Simulation summary

At the r2SCAN level, an O atom (bonded to 2 In and 1 Ga; 3.95 Å from the defect) at interstitial H (charge +1; as a hydroxyl; nearest metals Ga at 2.3 Å, In at 2.5 Å, In at 2.5 Å, Ga at 2.7 Å and Ga at 2.9 Å) in amorphous InGaO_x (In/Ga = 1/2) (remark: such values missed their lab check; a learned potential made the glass) shows a ¹⁷O quadrupole coupling constant (C_Q) of 3.23 MHz and an electric field gradient asymmetry parameter of 0.70.
According to ωB97M-V//ωB97X-D3(BJ), the electron-impact fragmentation of Nb(O)H2 gas into the cation Nb(O)H⁺ and the atomic anion H⁻ (remark: not checked against measurements) has a thermochemical threshold at 0 K of 9.69 eV.
At the r2SCAN+rVV10 level, a Cl atom (in Cl3H2HfO3Zr; bonded to Zr; accepting an H bond from O; one of 3 alike) of the adsorbed product of the step Hf-O-H* + ZrCl4 → Hf-O-ZrCl3* + HCl (earlier: HfCl4 binds at O-H and loses Cl as HCl, then H2O replaces the grafted group's Cl with OH, releasing HCl (three times)) on silanol-terminated SiO2 (α-cristobalite, (101) face) with 4.9 single ≡Si–OH sites per nm² (coverage 0.61 per nm²) (remark: the product may have lower forms) shows a bond distance R(Cl–Zr) of 2.41 Å, a H-bond distance as acceptor, measured to the H on the donor O of 2.38 Å and a vertical position with respect to the top non-H surface atom prior to adsorption of 1.7 Å.
At the r2SCAN level, a Ga atom (bonded to 4 O and 1 H; to 4 O without the defect; 1.57 Å from the defect) at an O vacancy holding one H (charge -1; as H on metal; the missing O was bonded to 2 In and 1 Ga; nearest metals Ga at 1.6 Å, In at 2.1 Å, In at 2.7 Å, Ga at 3.5 Å and Ga at 3.6 Å) in amorphous InGaZnO4 (cooled at 270 K/ps) (remark: such values missed their lab check; a learned potential made the glass; it may ionize in a larger cell; metals trap two of the electrons, and in HSE06 such forms are almost never as stable as charge +1) shows a NQCC C_Q for Ga-71 of 26.1 MHz and an electric field gradient asymmetry parameter of 0.68.
According to ωB97M-V//ωB97X-D3(BJ), gaseous PMe2(SMe) (name: (methanethiolato)dimethylphosphine) has a S 3p weight in the hole orbital created by vertical ionization of 46 %, a P 3p weight in the hole orbital created by vertical ionization of 31 %, a P 3s weight in the hole orbital created by vertical ionization of 7 %, a H 1s weight in the hole orbital created by vertical ionization of 7 %, a C 2p weight in the hole orbital created by vertical ionization of 6 % and a root-mean-square radius of the orbital emptied on vertical ionisation of 1.9 Å.
At the r2SCAN on r2SCAN+rVV10 geometries level, a C atom (in C2H5Zn; bonded to 3 H and C) of reacted ZnEt2 (split into C2H5Zn (on Ru) and C2H5 (on Ru)) on clean RuAl(110) (coverage 1.00 per nm²) (remark: other products may be lower) shows a Q_Bader of C (ground state) of 0.06 e.
According to PBEsol, wurtzite GaN with Gd on 33.3% of the cation sites ((0001) film at -1% biaxial strain, one quasi-random Ga32Gd16N48 cell, single domain) (remark: the same calculation in r2SCAN+rVV10 missed its lab check) has a d33,f (clamped film, out-of-plane) of 5.98 pm/V.
At the r2SCAN+rVV10 with HSE06 band edges level, interstitial O in wurtzite CdS (remark: a lower state may be missing; a charge may not be stable) shows a (0/-2) transition level above the valence band of 2.11 eV and a (0/-2) transition level below the conduction band of 0.12 eV.